{"formula": "LiAs", "sg": "P21/c", "xc": "HSE06 + spin-orbit coupling", "intrinsic conductivity per unit relaxation time (σ/τ) along the best-conducting principal axis at T = 600 K [×10¹⁸ per Ω m s]": 0.00079, "intrinsic conductivity per unit relaxation time (σ/τ) along the best-conducting principal axis at T = 900 K [×10¹⁸ per Ω m s]": 0.032, "intrinsic conductivity per relaxation time σ/τ at 600 K along the second most conductive axis [×10¹⁸ per Ω m s]": 0.00070, "intrinsic conductivity per relaxation time σ/τ at 900 K along the second most conductive axis [×10¹⁸ per Ω m s]": 0.030, "smallest principal value of intrinsic σ/τ at 600 K [×10¹⁸ per Ω m s]": 0.00029, "smallest principal value of intrinsic σ/τ at 900 K [×10¹⁸ per Ω m s]": 0.014}
{"formula": "As2SeS2", "sg": "P21/c", "xc": "HSE06 + spin-orbit coupling", "σ/τ at zero doping and T = 900 K [×10¹⁸ per Ω m s]": 0.00011}
{"formula": "In4GeSb2Te", "sg": "I-42m", "xc": "HSE06 + spin-orbit coupling", "σ/τ at zero doping and T = 300 K [×10¹⁸ per Ω m s]": 0.0098, "σ/τ at zero doping and T = 600 K [×10¹⁸ per Ω m s]": 0.22, "σ/τ at zero doping and T = 900 K [×10¹⁸ per Ω m s]": 0.71}
{"formula": "half-Heusler NiZrGe", "sg": "F-43m", "xc": "HSE06 + spin-orbit coupling", "σ/τ at zero doping and T = 600 K [×10¹⁸ per Ω m s]": 0.0055, "σ/τ at zero doping and T = 900 K [×10¹⁸ per Ω m s]": 0.14}
{"formula": "perovskite RhBiO3", "xc": "HSE06 + spin-orbit coupling", "undoped electrical conductivity over relaxation time along the a axis at 900 K [×10¹⁸ per Ω m s]": 0.00077, "b-axis electrical conductivity per relaxation time σ/τ of the undoped material at 900 K [×10¹⁸ per Ω m s]": 0.00050, "intrinsic c-axis conductivity per unit relaxation time (σ_c/τ) at T = 900 K [×10¹⁸ per Ω m s]": 0.00065}
{"formula": "ZrCuTlS3", "sg": "Cmcm", "xc": "r2SCAN + spin-orbit coupling", "remark": "The undoped crystal's own electrons and holes change the coefficient by 10 μV/K or more up to 10¹⁹ per cm³ at 900 K, and the second set's often at heavier doping and lower temperature too. Those values hang on the gap, and on giving electrons and holes the same relaxation time. r2SCAN usually makes a gap too narrow. HSE06 gives these bands a gap of 1.54 eV", "undoped electrical conductivity over relaxation time along the a axis at 600 K [×10¹⁸ per Ω m s]": 0.0047, "undoped electrical conductivity over relaxation time along the a axis at 900 K [×10¹⁸ per Ω m s]": 0.14, "b-axis electrical conductivity per relaxation time σ/τ of the undoped material at 600 K [×10¹⁸ per Ω m s]": 0.00011, "b-axis electrical conductivity per relaxation time σ/τ of the undoped material at 900 K [×10¹⁸ per Ω m s]": 0.0037, "intrinsic c-axis conductivity per unit relaxation time (σ_c/τ) at T = 600 K [×10¹⁸ per Ω m s]": 0.0011, "intrinsic c-axis conductivity per unit relaxation time (σ_c/τ) at T = 900 K [×10¹⁸ per Ω m s]": 0.031}
{"formula": "Ag2KSbS4", "sg": "I-42m", "xc": "r2SCAN + spin-orbit coupling", "remark": "The undoped crystal's own electrons and holes change the coefficient by 10 μV/K or more up to 10¹⁹ per cm³ at 900 K, and the second set's often at heavier doping and lower temperature too. Those values hang on the gap, and on giving electrons and holes the same relaxation time. r2SCAN usually makes a gap too narrow. HSE06 gives these bands a gap of 1.28 eV", "undoped electrical conductivity over relaxation time along the a axis at 300 K [×10¹⁸ per Ω m s]": 7.1e-06, "undoped electrical conductivity over relaxation time along the a axis at 600 K [×10¹⁸ per Ω m s]": 0.0076, "undoped electrical conductivity over relaxation time along the a axis at 900 K [×10¹⁸ per Ω m s]": 0.10, "intrinsic c-axis conductivity per unit relaxation time (σ_c/τ) at T = 300 K [×10¹⁸ per Ω m s]": 4.9e-06, "intrinsic c-axis conductivity per unit relaxation time (σ_c/τ) at T = 600 K [×10¹⁸ per Ω m s]": 0.0053, "intrinsic c-axis conductivity per unit relaxation time (σ_c/τ) at T = 900 K [×10¹⁸ per Ω m s]": 0.072}
{"formula": "Mg2ScNbN4", "sg": "P2/m", "xc": "r2SCAN + spin-orbit coupling", "remark": "The undoped crystal's own electrons and holes change the coefficient by 10 μV/K or more up to 10¹⁸ per cm³ at 600 K and up to 10¹⁹ at 900 K, and the second set's often at heavier doping and lower temperature too. Those values, of which some even have their sign reversed, hang on the gap, and on giving electrons and holes the same relaxation time. r2SCAN usually makes a gap too narrow. HSE06 gives these bands a gap of 1.08 eV", "smallest principal value of intrinsic σ/τ at 300 K [×10¹⁸ per Ω m s]": 2.4e-05, "smallest principal value of intrinsic σ/τ at 600 K [×10¹⁸ per Ω m s]": 0.015, "smallest principal value of intrinsic σ/τ at 900 K [×10¹⁸ per Ω m s]": 0.16}
{"formula": "VCu3Te2S2", "sg": "Cmm2", "xc": "r2SCAN + spin-orbit coupling", "remark": "The undoped crystal's own electrons and holes change the coefficient by 10 μV/K or more up to 10¹⁸ per cm³ at 600 K and up to 10¹⁹ at 900 K, and the second set's often at heavier doping and lower temperature too. Those values hang on the gap, and on giving electrons and holes the same relaxation time. r2SCAN usually makes a gap too narrow", "σ/τ at zero doping and T = 600 K [×10¹⁸ per Ω m s]": 0.014, "σ/τ at zero doping and T = 900 K [×10¹⁸ per Ω m s]": 0.23}
{"formula": "Cu2ZnGeTe4", "sg": "I-42m", "xc": "HSE06 + spin-orbit coupling", "σ/τ at zero doping and T = 300 K [×10¹⁸ per Ω m s]": 0.022, "σ/τ at zero doping and T = 600 K [×10¹⁸ per Ω m s]": 0.47, "σ/τ at zero doping and T = 900 K [×10¹⁸ per Ω m s]": 1.7}
{"formula": "NiHfSi", "sg": "Pnma", "xc": "HSE06 + spin-orbit coupling", "undoped electrical conductivity over relaxation time along the a axis at 300 K [×10¹⁸ per Ω m s]": 20, "undoped electrical conductivity over relaxation time along the a axis at 600 K [×10¹⁸ per Ω m s]": 22, "undoped electrical conductivity over relaxation time along the a axis at 900 K [×10¹⁸ per Ω m s]": 26, "b-axis electrical conductivity per relaxation time σ/τ of the undoped material at 300 K [×10¹⁸ per Ω m s]": 34, "b-axis electrical conductivity per relaxation time σ/τ of the undoped material at 600 K [×10¹⁸ per Ω m s]": 38, "b-axis electrical conductivity per relaxation time σ/τ of the undoped material at 900 K [×10¹⁸ per Ω m s]": 46}
{"formula": "Ag2BaGeS4", "sg": "I-42m", "xc": "r2SCAN + spin-orbit coupling", "undoped electrical conductivity over relaxation time along the a axis at 600 K [×10¹⁸ per Ω m s]": 0.00013, "undoped electrical conductivity over relaxation time along the a axis at 900 K [×10¹⁸ per Ω m s]": 0.0069, "intrinsic c-axis conductivity per unit relaxation time (σ_c/τ) at T = 600 K [×10¹⁸ per Ω m s]": 7.7e-05, "intrinsic c-axis conductivity per unit relaxation time (σ_c/τ) at T = 900 K [×10¹⁸ per Ω m s]": 0.0041}
{"formula": "Cu2CaGe2", "sg": "I4/mmm", "xc": "r2SCAN + spin-orbit coupling", "remark": "The undoped crystal's own electrons and holes change the coefficient by 10 μV/K or more up to 10²¹ per cm³ at 300 K, up to 10²¹ at 600 K and up to 10²¹ at 900 K, and the second set's often at heavier doping and lower temperature too. Those values hang on the overlap, and on giving electrons and holes the same relaxation time. r2SCAN can close a real gap", "undoped electrical conductivity over relaxation time along the a axis at 300 K [×10¹⁸ per Ω m s]": 610, "undoped electrical conductivity over relaxation time along the a axis at 600 K [×10¹⁸ per Ω m s]": 610, "undoped electrical conductivity over relaxation time along the a axis at 900 K [×10¹⁸ per Ω m s]": 610, "intrinsic c-axis conductivity per unit relaxation time (σ_c/τ) at T = 300 K [×10¹⁸ per Ω m s]": 970, "intrinsic c-axis conductivity per unit relaxation time (σ_c/τ) at T = 600 K [×10¹⁸ per Ω m s]": 960, "intrinsic c-axis conductivity per unit relaxation time (σ_c/τ) at T = 900 K [×10¹⁸ per Ω m s]": 950}
{"formula": "CuAu-ordered GaAlAs2", "sg": "P-4m2", "xc": "HSE06 + spin-orbit coupling", "σ/τ at zero doping and T = 900 K [×10¹⁸ per Ω m s]": 0.00015}
{"formula": "Ca2As", "sg": "I4/mmm", "xc": "HSE06 + spin-orbit coupling", "undoped electrical conductivity over relaxation time along the a axis at 300 K [×10¹⁸ per Ω m s]": 0.0040, "undoped electrical conductivity over relaxation time along the a axis at 600 K [×10¹⁸ per Ω m s]": 0.41, "undoped electrical conductivity over relaxation time along the a axis at 900 K [×10¹⁸ per Ω m s]": 2.2, "intrinsic c-axis conductivity per unit relaxation time (σ_c/τ) at T = 300 K [×10¹⁸ per Ω m s]": 0.00081, "intrinsic c-axis conductivity per unit relaxation time (σ_c/τ) at T = 600 K [×10¹⁸ per Ω m s]": 0.060, "intrinsic c-axis conductivity per unit relaxation time (σ_c/τ) at T = 900 K [×10¹⁸ per Ω m s]": 0.26}
{"formula": "Bi3AsS3", "sg": "P21/m", "xc": "HSE06 + spin-orbit coupling", "σ/τ at zero doping and T = 300 K [×10¹⁸ per Ω m s]": 0.73, "σ/τ at zero doping and T = 600 K [×10¹⁸ per Ω m s]": 3.0, "σ/τ at zero doping and T = 900 K [×10¹⁸ per Ω m s]": 6.2}